{"compound": "shorted metal-ferroelectric-metal structure of Pca2_1 Hf0.5Zr0.5O2(001) with Ti-terminated TiN(111) as top and bottom electrodes", "system": "8 cation planes thick, ordered alloy, rock-salt TiN strained to fit the film, abrupt single-domain model, polarization counted from cubic fluorite, with Mo in place of the metal of the electrode's first plane at its top interface, polarized toward the top interface, planes counted from the interface that the polarization points away from", "method": "r2SCAN+rVV10", "remark": "not checked against measurements", "PDOS of cation plane 1 at the Fermi level [per eV per cation]": 0.18, "PDOS of cation plane 2 at the Fermi level [per eV per cation]": 0.0073, "PDOS of cation plane 3 at the Fermi level [per eV per cation]": 0.00078, "PDOS of cation plane 4 at the Fermi level [per eV per cation]": 6.3e-05, "PDOS of cation plane 5 at the Fermi level [per eV per cation]": 3.3e-05, "PDOS of cation plane 6 at the Fermi level [per eV per cation]": 0.00030}
{"compound": "polar orthorhombic (Pca21) HfO2 with In on 6.25% of the cation sites and compensating vacancies on 1.56% of the O sites", "system": "(111) film at +2% biaxial strain, one quasi-random Hf30In2O63 cell, uniform polarization reversal with oxygen crossing the cation planes, through Pbcm", "method": "HSE06 on r2SCAN+rVV10 geometries", "remark": "not checked against measurements", "switching barrier E_b [meV per formula unit]": 223.1}
{"compound": "amorphous gallium zinc oxide with an atomic Ga:Zn ratio of 5:1", "system": "O atom (bonded to 2 Ga and 1 Zn; 2.55 Å from the defect) at an O vacancy holding one H (charge +1; as H on metal; the missing O was bonded to 3 Ga and 1 Zn; nearest metals Ga at 1.7 Å, Ga at 2.1 Å, Ga at 2.3 Å, Zn at 2.8 Å and Ga at 3.5 Å)", "method": "r2SCAN meta-GGA", "remark": "not checked against measurements; a learned potential made the glass; without the cell's charged background, about 0.2 eV higher per unit of positive charge; with the core hole its sign may differ", "initial-state ΔBE(O 1s) vs. the O mean in the defect-free film [eV]": -0.07, "initial-state O 1s core-level binding energy shift relative to the same atom in the defect-free structure [eV]": 0.31}
{"compound": "Ru(CH3NC(CH3)NCH2)(Me-amd) adsorbed on Ru(10-15)", "system": "Me-amd: N,N'-dimethylacetamidinate", "method": "rev-vdW-DF2", "adsorbate net charge from Bader charge analysis [e]": -0.66, "ΔΦ_ads at an area of 1.69 nm² per adsorbate [eV]": -1.38, "ω_max of the adsorbate (harmonic) [cm⁻¹]": 3062}
{"compound": "regular Si-O bond in the near-interface region of SiO2 on the (001) surface of Si0.75Ge0.25 strained to Si", "system": "0.6 Å into the Si0.75Ge0.25 from interface 1, total charge 0, reaction: Si-O + HF → Si-F + H-O", "method": "r2SCAN meta-GGA", "remark": "one path at one site in one model; not checked against measurements", "ΔE_IS vs. neutral site + HF(g) [eV]": -0.04, "ΔE_TS vs. neutral site + HF(g) [eV]": 1.01, "relative energy of the final state (zero: separated neutral site and HF gas molecule) [eV]": 0.64}
{"compound": "a-Si2N2O carrying 1.7 NH2, 3.4 OH and 3.4 NH groups per square nanometre", "system": "F atom (in C5HF6O2, which has no bond to the surface; bonded to C; one of 6 alike) of reacted hexafluoroacetylacetone (enol) (split into C5HF6O2 (with no bond to the surface) and H (on N)), surface coverage 0.85 nm⁻²", "method": "PBEsol ΔSCF on r2SCAN+rVV10 geometries", "remark": "not checked against measurements; one small patch, and a learned potential made the glass; the surface is metastable, as it has a lower form; other products may be lower", "F 1s chemical shift relative to F bonded to C in gas-phase Hhfac, mean over 6 alike atoms [eV]": -1.97}
{"compound": "isolated hafnium adatom supported on monolayer hexagonal BN", "method": "transition-state theory on PBEsol with r2SCAN+rVV10's prefactor", "remark": "the same calculation in r2SCAN+rVV10 missed its lab check on barriers", "jump rate per path along the easiest diffusion direction at 25 °C [s⁻¹]": 1.3e+09, "jump rate per path along the easiest diffusion direction at 100 °C [s⁻¹]": 5.6e+09, "jump rate per path along the easiest diffusion direction at 250 °C [s⁻¹]": 3.1e+10, "jump rate per path along the easiest diffusion direction at 400 °C [s⁻¹]": 8e+10}
{"compound": "amorphous gallium zinc oxide with an atomic Ga:Zn ratio of 2:1", "system": "O atom (neighbours Ga at 1.86 Å (which has 4 O), Zn at 1.98 Å (4 O), Zn at 2.00 Å (5 O)), pristine structure from quench run 3, 1 eV line broadening, absolute energy scale set by the measured peak of ZnO", "method": "r2SCAN with half a core hole", "remark": "such values missed their lab check; a learned potential made the glass", "oxygen K-edge photoabsorption onset (defined by σ reaching 0.25 Mb) [eV]": 531.74, "O K-edge XAS centroid (528–548 eV) [eV]": 538.95, "location of the 1st of 3 maxima in the O K-edge absorption cross-section [eV]": 536.8, "hν at the 2nd of 3 O K-edge absorption maxima [eV]": 538.4, "energy of the 3rd of 3 peaks in the O K-edge XAS spectrum [eV]": 543.4}
{"compound": "SiO2 on polar GaN surfaces", "system": "Ga atom (bonded to 3 N at 1.97 to 2.00 Å and 1 Ga at 2.66 Å; 1.8 Å from the defect's centre; 3.6 Å into the GaN from the interface at the Ga face (0001) of GaN) at an N vacancy (charge -1; 3.9 Å into the GaN from the interface at the Ga face (0001) of GaN) in a stack", "method": "PBEsol ΔSCF on HSE06 geometries", "remark": "atoms' shifts narrowly missed their lab check; one small model of the interface", "Ga 2p core-level shift relative to the mean binding energy inside defect-free GaN [eV]": -0.78, "initial-state term of the Ga 2p XPS chemical shift, measured from the mean peak position within the GaN layer of the defect-free model [eV]": -0.33, "Ga 2p CLS, final-state term (zero at the mean line inside defect-free GaN) [eV]": -0.45}
{"compound": "SiO2 (amorphous, 4.1 surface F per nm²)", "system": "Al atom (bonded to 3 Cl, and to O of the surface) of intact adsorbed AlCl3, surface coverage 0.69 nm⁻²", "method": "HSE06 ΔSCF on r2SCAN+rVV10 geometries", "remark": "not checked against measurements; one small patch, and a learned potential made the glass; the surface is metastable, as it has a lower form", "Al 2p3/2 chemical shift referenced to the aluminum atom bonded to 3 Cl in the free AlCl3 molecule [eV]": -1.65}
{"compound": "Ti2N", "space_group": "P42/mnm", "system": "S migration by the interstitial mechanism, at rest S takes a site of N and pushes that atom out, in the fastest direction, along [001], under 1 bar of S2, as if the solution stayed dilute and no compound formed", "method": "r2SCAN + harmonic transition-state theory", "remark": "not checked against measurements; the lowest interstitial has a host atom off its site, which may take a high barrier to reach; in the undisturbed crystal it would dissolve less, bind to vacancies more strongly and perhaps move faster; one saddle of the network is mostly a move of host atoms, with an assumed prefactor; reaching this path from the most stable site may cost more; beyond the dilute limit, so only a formal value", "log₁₀[Φ/(atoms m⁻¹ s⁻¹)] at 100 °C": 17.5, "log₁₀[Φ/(atoms m⁻¹ s⁻¹)] at 400 °C": 17.2, "log₁₀[Φ/(atoms m⁻¹ s⁻¹)] at 800 °C": 17.1}
{"compound": "bare Al(111)", "system": "ordered monolayer of the thiol C2H6S (R-SH → RS* + ½ H2, R = ethyl), 4.15 molecules per nm², 2 per cell", "method": "rev-vdW-DF2", "remark": "not checked against measurements", "work function of the surface without the monolayer [eV]": 4.23}